When the gas-phase reaction Zn(C2H5)(hfac) → Zn + CH3CH2OC(CF3)CHC(CF3)O (hfac: hexafluoroacetylacetonate) is calculated with ωB97M-V//PBE0-D3(BJ) (remark: not checked against measurements), the enthalpy of reaction at 298 K is 184.5 kJ/mol. We ran PBEsol ΔSCF on r2SCAN+rVV10 geometries on a surface Ru atom (bonded to 6 Al and 4 Ru, and to 2 C of the adsorbate; 0.2 Å above the adsorbate-free surface's top heavy atom; one of 2 alike) beside intact adsorbed hexafluorobutadiene on bare RuAl(110) (coverage 1.00 per nm²) (remark: its lab check passed, but had no case like this; at best metastable, as a reacted form is lower) and found that its Ru 3d5/2 CLS relative to the substrate component is 0.40 eV. We ran r2SCAN on r2SCAN+rVV10 geometries on a C atom (in C2H5; bonded to 2 H and C, and to Si of the surface; one of 2 alike) of reacted AlEt3 (split into C2H5Al (on Co and Si) and 2 × C2H5 (on Si)) on CoSi2(111) (bare, Si-Co-Si termination) (surface coverage 0.91 nm⁻²) (remark: other products may be lower) and found that its initial-state Bader charge of C (no core hole) is -0.66 e, its Bader charge of C with the core hole (hole charge included) is -1.34 e and its change in adsorbate Bader electron population from the ground state to the core-hole state (overestimates electron transfer) is 0.49. We ran RPBE//rev-vdW-DF2 on SiH3N(CH3)2(ads) → N(CH3)2(ads) + SiH3(ads) on Si-terminated t-WSi2(112) (remark: not checked against measurements) and found that its reaction energy with each species adsorbed separately is -0.98 eV. When an O vacancy with added NH near the interface of amorphous SiO2 on amorphous InGaZnO4 (1.3 Å into the amorphous InGaZnO4 from interface 1) is calculated with HSE06 (remark: one site in one model), the net magnetic moment (spin only) in charge state +1 is 1 μ_B and the Hirshfeld spin population of the most spin-polarized atom, N, charge state +1 is 0.81 μ_B. When gaseous Rh(acac)(C2H4)2⁺ (doublet, cation of: (acetylacetonato)bis(ethylene)rhodium) is calculated with ωB97X-D3(BJ), the Rh–O interatomic distance (central atom to ligand) is 1.980 Å, the Rh–C interatomic distance (central atom to ligand) is 2.228 Å, the C2H4-Rh-C2H4 angle is 98 degrees, the smallest C2H4-Rh-O angle is 85 degrees, the largest C2H4-Rh-O angle is 178 degrees and the O–Rh–O angle is 93 deg. When the reaction GeH2(g) → GeH2* (addition to dangling bonds; the Ge atom bridges the two sites) at the two atoms of one dimer (bare Ge and bare Ge) on otherwise Cl-covered Si(001)-2×1 (2.36 nm² cell) is calculated with ωB97M-V//r2SCAN+rVV10 with a CCSD(T) cluster correction (remark: not checked against measurements), the ΔE_rxn from the separated reactants to the product is -2.83 eV. When the reaction Si-O + HF → Si-F + H-O of one molecule with one Si-O bond in MgSiO3 in the amorphous state (single site picked for low TS energy, d(Si–O) = 1.64 Å, attacked Si coordination 4 O, leaving O coordination 1 Si + 2 Mg, angles to the bond at that O = 125°, 141°) is calculated with PBE0-D3(BJ) on r2SCAN+rVV10 geometries (remark: the same calculation in r2SCAN+rVV10 missed its lab check on reaction energies; a learned potential made the glass; other bonds change too; the search is unsure in glasses with a metal; the molecule splits at another bond first), the energy of the product minus that of the free molecule plus the empty glass is -1.03 eV. When LaPt (space group Cmcm) is calculated with TASK (remark: not checked against measurements), the product of bulk resistivity and electron mean free path for current along a, with constant mean free path is 11.2 ×10⁻¹⁶ Ω m², the product of bulk resistivity and electron mean free path for current along b, with constant mean free path is 15.0 ×10⁻¹⁶ Ω m², the c-axis ρ₀λ figure of merit in the constant-mean-free-path approximation is 8.46 ×10⁻¹⁶ Ω m² and the (ρ₀λ)_avg, average over transport directions, constant mean free path is 11.0 ×10⁻¹⁶ Ω m². When a free-standing (001) film of 6 cation layers cut from polar orthorhombic (Pca21) ZrO2 (polar axis c, 1×2 cell, with 2 × (OH⁻ added on the positive face and H⁺ added on the negative face), doped with 2 Al for Zr and 1 O vacancy per 53 Å² cell, dopants in the outermost cation layer at the polarization's positive face) is calculated with r2SCAN+rVV10 (remark: not checked against measurements; includes a lasting rearrangement of the host; sensitive to the arrangement of H; the k-mesh can miss a band edge), the ionization energy I at the face with positive polarization charge is 6.91 eV, the ionization potential of the negatively polarized surface is 5.96 eV, the electron affinity of the positive polar surface is 2.74 eV, the electron affinity of the negative polar surface is 1.80 eV and the theoretical energy gap (counting any surface states) is 4.16 eV. We ran PBEsol at r2SCAN's lattice on the hydrogen–vacancy complex (H_i–V_Sn) in tetragonal rutile tin dioxide (-3 charge state, slightly distorted from Cs to C1 symmetry) (remark: further local modes may be missing) and found that its H–O bond length at the defect is 0.996 Å and its H···O distance from the defect H atom to the nearest acceptor it points toward is 2.321 Å. When the reaction O-H* + HfCp(NMe2)3 → O-Hf(C5H5)(NMe2)2* + HNMe2 (HfCp(NMe2)3 = (cyclopentadienyl)tris(dimethylamido)hafnium) at a full inhibitor layer of methanesulfonic acid (bound by MeSO3H + OH* → CH3SO3* + H2O; 3.4 per nm²), less one molecule per cell, on a-SiO2 (4.1 OH/nm²) (1.45 nm² slab cell, gas phase at 10 Pa) is calculated with transition-state theory on rev-vdW-DF2//r2SCAN+rVV10 (remark: not checked against measurements; an unconfirmed saddle; one patch of a glass that a learned potential made; the slab has a lower form; with estimated vibrations), the k_B T² d ln k/dT for the reaction from the adsorbed state at 250 °C is 0.66 eV, the decadic logarithm of the rate coefficient in s⁻¹ for reaction out of the adsorbed state at 250 °C is 3.0 and the log10 γ (γ = reaction probability per collision) at 250 °C is -10.6. When an H atom (neighbours In at 1.81 Å (which has 5 O), In at 2.04 Å (5 O); nearest O at 2.44 and 2.50 Å) at interstitial H (charge -1; as H on metal; nearest metals In at 1.8 Å, In at 2.0 Å, In at 3.3 Å, Zn at 3.4 Å and Ga at 3.4 Å) in amorphous InGaZnO4 of low density (5.53 g/cm³) is calculated with r2SCAN (remark: such values missed their lab check, which had only other elements; a learned potential made the glass; usually not the lowest form at this charge), the ²H quadrupole coupling constant C_Q is 0.049 MHz and the asymmetry parameter of the nuclear quadrupole interaction is 0.45. We ran RPBE//rev-vdW-DF2 on scission of surface-bound CCHCHCC into surface-bound CCHCHC and a carbon adatom on Rh(211) (remark: not checked against measurements) and found that its reaction energy with each species adsorbed separately is -0.21 eV. When an O atom (bonded to 4 In at 2.11 to 2.32 Å) in amorphous mixed oxide of indium, gallium and zinc in the atomic proportions 10:1:1 (no defects, quench #1) is calculated with r2SCAN with semicore states (remark: such values missed their lab check; a learned potential made the glass), the ¹⁷O C_Q is 1.80 MHz. When SiHF2(ads) on NiSi2(111) with Si termination is calculated with rev-vdW-DF2, the d_min(Si_ads-Si_surf) is 2.34 Å, the intramolecular F–Si bond length of the adsorbed species is 1.61 Å and the intramolecular Si–H bond length of the adsorbed species is 1.49 Å. We ran ωB97M(2)//PBE0-D3(BJ) on the gas-phase reaction RhCp(CO)2 → Rh(CO)2 + Cp (remark: not checked against measurements; far from the other functionals) and found that its bond dissociation enthalpy, ΔH_298 is 412.7 kJ/mol. When the dissociation of adsorbed Ta(CH2) into adsorbed Ta and adsorbed CH2 on the Si-terminated TaSi2(10-12) surface is calculated with harmonic transition-state theory on RPBE//rev-vdW-DF2 (remark: the surface itself rearranges; the barrier may be too low, as DFT didn't follow the whole path), the log₁₀(k_−1/s⁻¹), reverse step, per site with θ = 1 for each reacting adsorbate, T = 300 °C is 6.1. We ran HISS on a Si dangling bond (backed by two O and one Si) near the interface of SiO2 on Si(110) (1.4 Å into the amorphous SiO2 from interface 1, total charge 0, reaction: Si• + HCl → Si-Cl + H) (remark: one path at one site in one model; not checked against measurements) and found that its ΔE_IS vs. DB⁰ + HCl(g) is 0.56 eV, its transition-state energy relative to the isolated neutral dangling bond and gas-phase HCl is 1.36 eV, its final-state energy on the reaction path, measured from the unreacted neutral dangling bond and isolated HCl is 0.45 eV and its energy of the separated products relative to the separated reactants is 0.35 eV. When MoOBr2 adsorbed on Mo(110) is calculated with detailed balance with unit sticking on optB88-vdW//rev-vdW-DF2 (remark: the same calculation in rev-vdW-DF2 missed its lab check on binding energies; some starts fell apart, so it may be short-lived), the desorption rate constant at 200 °C, log10(k/s⁻¹) is -35.7, the desorption rate constant at 300 °C, log10(k/s⁻¹) is -26.3 and the desorption rate constant at 400 °C, log10(k/s⁻¹) is -19.7. When the C PKA in silicon carbide (space group #216) (184-atom simulation box at 0 K, 4 bonded Si neighbours, impulse along [-0.08 -1 -0.75] at 33° to the direction towards one of them, C atom 3.0 Å forward along the recoil axis and 0.5 Å off it) is calculated with r2SCAN molecular dynamics (remark: not checked against measurements; the damage lies in a narrow window, as a stronger kick left none; from the kinematics of one head-on collision with a free atom), the E_min of Xe ions to transfer E_d (any surviving defect) is 92.5 eV and the E_min of electrons to transfer E_d (any surviving defect) is 137 keV. When t-HfO2:Cd (P42/nmc) with 9.38% Cd on the cation sublattice and 4.69% charge-compensating V_O on the O sublattice (zero pressure, one Hf29Cd3O61 SQS) is calculated with HSE06 on r2SCAN+rVV10 geometries (remark: the same calculation in r2SCAN+rVV10 missed its lab check; the tetragonal cell is distorted, and is tetragonal only on average), the energy relative to the polar o-phase (Pca2_1) is -12.3 meV per formula unit. When gaseous SiCl2(NEtMe) (name: dichloro(ethylmethylamido)silicon) is calculated with B2GP-PLYP-D3(BJ)//ωB97X-D3(BJ) (remark: not checked against measurements), the vertical ionisation energy (VIE) is 7.61 eV, the adiabatic ionization energy is 6.52 eV, the EA_v is 1.07 eV, the EA_ad is 2.20 eV and the VDE of the anion is 3.19 eV. We ran rev-vdW-DF2 on r2SCAN+rVV10 geometries on the reaction Si-H + NH3 → Si-NH2 + H2 of one molecule with one Si-H bond in amorphous Si40C44H60 (SiC:H, [H] = 42 at.%) (at one 1.49 Å bond picked as typical, with the attacked Si bonded to 1 H, 2 C and 1 Si, and the leaving H to 1 Si) (remark: not checked against measurements; the glass is a bond-switching model) and found that its energy of the pre-reaction complex relative to the gas-phase molecule and the bare glass is -0.04 eV. When β-Ga2O3 (C2/m) with B on 8.33% of the Ga sites (3.2×10²¹ cm⁻³) (periodic array of neutral dopants, site beside 4 O, at the undoped r2SCAN lattice, no spin-orbit coupling) is calculated with TASK on r2SCAN geometries (remark: not checked against measurements), the impurity potential seen by electrons 1.74 eV from E_C at a crystal momentum transfer of 0.87 Å⁻¹ (rms matrix element × V_cell) is 61 eV Å³. When the surface reaction SiCl2F* → SiCl2* + F* on the Ni-terminated δ-Ni2Si(100) surface (axes b < a < c) is calculated with rev-vdW-DF2, the F–Si distance in the transition state, breaking bond is 2.26 Å, the magnitude of the imaginary frequency at the transition state in the rigid-slab approximation is 172 cm^-1, the net Bader charge of the adsorbate at the transition state is -0.60 e and the E_ZPE(TS) − E_ZPE(IS) is -0.03 eV. When Zn-Si co-doped wurtzite AlN with 8.33% Zn and 8.33% Si on the cation sites ((0001) epitaxial film, biaxial strain of 0%, alloy modelled by one Al40Zn4Si4N48 SQS, spatially uniform P reversal passing through hexagonal BN-like layers) is calculated with r2SCAN+rVV10 (remark: not checked against measurements), the barrier height for polarization switching is 456.0 meV per formula unit, the energy of the polarization-reversed state with respect to the starting state, for a fixed dopant arrangement is 0.7 meV per formula unit and the half of the polarisation reversal 2P_s along the c-axis is 136.5 μC cm⁻². When [Si(C2H4NO2)(OH)4]- (solvent: water) (trigonal bipyramidal, singlet, ligand bound by 1 amine N; ligand, in any protonation state: glycinate) is calculated with ωB97M-V/SMD//B3LYP-D4 with 12 explicit outer waters, the sum of IAO charges on the outer-shell water molecules is -0.34 e. We ran rev-vdW-DF2 on Mo(CH3NCH2)(N(CH3)2)3 adsorbed on Si-terminated Mo5Si3(110) and found that its maximum C-H bond length within the adsorbate is 1.17 Å, its maximum Mo-N bond length within the adsorbate is 2.46 Å and its maximum C-N bond length within the adsorbate is 1.48 Å. When the reaction Mo(NtBu)2(NMe2)2 → Mo(NtBu)2(NMe2)* + NMe2* (Mo(NtBu)2(NMe2)2 = bis(tert-butylimido)bis(dimethylamido)molybdenum) at a full inhibitor layer of bis(dimethylamino)dimethylsilane (bound by SiMe2(NMe2)2 → SiC4H12N* + C2H6N*; 1.3 per nm²) on bare tungsten(110) (1.48 nm² slab cell, gas phase at 10 Pa) is calculated with transition-state theory on optB88-vdW//r2SCAN+rVV10 (remark: not checked against measurements; a product has no bond to the surface, and might desorb; the inhibitors move aside, over an unknown barrier; with estimated vibrations), the base-10 logarithm of the reverse rate coefficient in s⁻¹ at 250 °C is -10.9. We ran vdW-DF2 on HfCl4 adsorbed on bare β-Mo2N(001) (coverage 0.69 per nm², intact) (remark: the surface is metastable, as it has a lower form) and found that its shortest bond from adsorbate Hf to surface Mo is 3.01 Å. We ran HSE06 on the hydrogen–vacancy complex (H_i–V_O) in α-quartz germanium dioxide (space group #152) (lowest-energy configuration for each charge state) (remark: not checked against measurements) and found that its min eig(P_ij), elastic dipole tensor, q = +1, E_F − E_VBM = 0 (positive for expansion) is -7.3 eV, its middle of the three eigenvalues of the elastic dipole P, charge state q = +1, Fermi level pinned at the VBM, P > 0 for expansion is -2.3 eV and its most positive principal value of the elastic dipole tensor for charge state +1, Fermi level pinned at the VBM (positive for an expansive defect) is 1.5 eV.